| Formula | Case | Theory | Remark | Result |
|---|---|---|---|---|
| S at the Σ7 (111) twist grain boundary in fcc Cu | substituting on the most open Cu site, one solute atom per 1.16 nm² | r2SCAN | this method missed its lab check | energy change on moving the solute from a substitutional site in bulk Cu to the segregation site -0.52 eV |
| gaseous LuBr3⁺ | doublet, cation of: lutetium tribromide | ωB97X-D3(BJ) | - | ZPE correction 0.058 eV |
| amorphous In-Ga-Zn-O (In:Ga:Zn = 2:1:1) | - | r2SCAN | a learned potential made the glass | fraction of oxygen atoms in 2-fold coordination 0 %; fraction of oxygen atoms in 3-fold coordination 46 %; fraction of oxygen atoms in 4-fold coordination 54 %; fraction of oxygen atoms in 5-fold coordination 1 % |
| Pca2_1 HfO₂ (010) slab in vacuum (6 cation layers) | bulk P along [001], 1 surface oxygen per face per 26 Å² cell replaced, each by 2 fluorine atoms | r2SCAN on r2SCAN+rVV10 geometries | not checked against measurements | specific surface energy (mean of both faces, relative to the crystal and free HF and H2O at 0 K) 0.42 J/m²; energy with respect to the bulk monoclinic (P21/c) phase and isolated HF and H₂O molecules at 0 K 177.5 meV per cation; energy of the uncleaved crystal above the bulk monoclinic phase (space group P21/c) 61.7 meV per cation; E_sub per substitution of 2 F for one O on the pristine slab, using HF and producing H₂O (negative when energetically favoured) -2.723 eV; magnitude of the vacuum-level offset between the two faces 0.01 eV |
| (Ba, H) co-doped anatase TiO₂ (1 Ba_Ti + 2 H_i in 16 f.u.) | stress-free C2 structure, lowest-energy arrangement identified, parent anatase axes, a ≤ b | PBEsol on r2SCAN+rVV10 geometries | not checked against measurements | mean Born effective charge Z*aa of O -3.02 e; mean Born effective charge Z*bb of O -3.02 e; mean Z*cc(O) -2.70 e; mean Born effective charge Z*aa of H 0.53 e; mean Born effective charge Z*bb of H 0.53 e; mean Z*cc(H) 0.36 e |
| clean Ag(111) surface after uptake of 20.8 Cl atoms/nm² | in-plane supercell area: 0.86 nm2 | r2SCAN+rVV10 | a rebuilt layer, which a real surface needn't reach; from a provisional projection | ICOHP_avg,before of retained Ag–Ag back bonds for surface Ag that ends up bonded to 3 added Cl -0.61 eV; bond-averaged ICOHP for intact back bonds from surface Ag with 3 added Cl to neighboring Ag, after modification -0.62 eV |
| the gas-phase oxidative addition WCp2 + H2O → WHCp2(OH) | - | ωB97X-D3(BJ) | - | S(products) − S(reactants) at 298 K and 1 bar -178.3 J/(mol K); vibrational zero-point term in ΔrH 12.2 kJ mol⁻¹ |
| CH₂-bridged OSG (SiCOH) with CH₂ at 25% of the bridging sites (modeled as Si₃₂C₁₆O₄₈H₃₂) | one NH3 molecule, deepest energy well in a single cell, centered 2.35 Å from the closest atom of the undisturbed matrix, with a closest contact of 2.16 Å between H and O | rev-vdW-DF2 on r2SCAN+rVV10 geometries | not checked against measurements; the glass is a bond-switching model | energy of solution from the gas phase (negative if energetically favourable) -0.48 eV |